formula; space group; case; theory; surface energy [J/m²]
rutile ZnF2; P42/mnm; (100) surface, ending in F over Zn; r2SCAN meta-GGA; 0.65
Al3CuNi2; P4/mmm, #123; (100) surface plane, terminated by half a plane of Al over Ni2Cu; r2SCAN meta-GGA; 2.24
RuSi; C2/m, #12; (100) surface plane, terminated by RuSi over RuSi; r2SCAN meta-GGA; 1.62
WO9S2; P2_1/c, #14; (100) surface plane, terminated by O over O; r2SCAN+rVV10; 0.13
InLiP2O7; P2_1, #4; (100) surface plane, terminated by O over O; r2SCAN meta-GGA; 0.67
Co3Ta; R-3m, #166; (10-11) surface plane, terminated by half a plane of Co over 2 Co and Co; r2SCAN meta-GGA; 2.71
hexagonal Ge2Sb2Te5; P-3m1, #164; (0001) surface plane, terminated by Te over Ge; r2SCAN+rVV10; 0.15
SnSr; Cmcm, #63; (110) surface plane, terminated by Sr over Sn; r2SCAN meta-GGA; 0.78
V3GeC; Cmcm, #63; (010) surface plane, terminated by Ge over 2 V; r2SCAN meta-GGA; 2.43
Hf3ScS6; C2/m, #12; (001) surface plane, terminated by half a plane of Hf over 3 S; r2SCAN meta-GGA; 0.73
Bi3ScBa3; P2_1/c, #14; (010) surface plane, terminated by Bi over Ba, half a plane of Ba, half a plane of Ba and ScBi2; r2SCAN+rVV10; 0.69
Rh2La5; C2/c, #15; (001) surface plane, terminated by LaRh over La; r2SCAN meta-GGA; 0.90
CoMo3B3; Cmcm, #63; (100) surface plane, terminated by CoMo3B3 over CoMo3B3; r2SCAN meta-GGA; 4.05
PdScF6; P-1; (010) surface, ending in F over 2 F; r2SCAN meta-GGA; 0.51
Sb2SeS2; R-3m; (0001) surface, ending in S over Sb; r2SCAN+rVV10; 0.15
RuLiF6; R-3, #148; (01-12) surface plane, terminated by F over 2 F; r2SCAN meta-GGA; 0.15
CsCl-type CaPd; Pm-3m; (110) surface, ending in CaPd over CaPd; r2SCAN meta-GGA; 0.78
NiCu2O3; Pmmn, #59; (100) surface plane, terminated by NiCu2O3 over NiCu2O3; r2SCAN+U; 1.16
RhZr; Pnma, #62; (001) surface plane, terminated by Zr over Rh; r2SCAN meta-GGA; 1.81
β-V2N; P-31m; (0001) surface, ending in half a plane of N over 3 V; r2SCAN meta-GGA; 3.28
B2 AgY; -; (100) surface plane, terminated by half a plane of Ag over Y; r2SCAN meta-GGA; 1.27
orthorhombic RuB2; -; (001) surface plane, terminated by Ru over 2 B; r2SCAN meta-GGA; 2.90
Pd2CeAs2; I4/mmm, #139; (001) surface plane, terminated by half a plane of Ce over As; r2SCAN meta-GGA; 1.06
CuBSe2; C2/m, #12; (021) surface plane, terminated by B over Se; r2SCAN meta-GGA; 0.27
Ce3B2N4; Immm, #71; (011) surface plane, terminated by half a plane of Ce over N; r2SCAN meta-GGA; 1.55
Mn2ScBC; Cmcm, #63; (112) surface plane, terminated by Mn over B; r2SCAN meta-GGA; 1.99
stannite SnCdAg2Se4; -; (102) surface plane, terminated by SnCdAg2Se4 over SnCdAg2Se4; r2SCAN+rVV10; 0.48
Mg5Pd6Si; Cmmm; (021) surface, ending in half a plane of Mg over Pd; r2SCAN meta-GGA; 1.39
Ni2UGe2; I4/mmm, #139; (103) surface plane, terminated by Ni over Ge; r2SCAN meta-GGA; 1.22
SmPdSn; Pnma; (100) surface, ending in Sm over PdSn; r2SCAN meta-GGA; 1.25
Zr3Te; I-4, #82; (110) surface plane, terminated by Zr over Zr and Zr; r2SCAN meta-GGA; 1.31
Heusler SnTiCo2; -; (100) surface plane, terminated by half a plane of Co over TiSn; r2SCAN meta-GGA; 2.42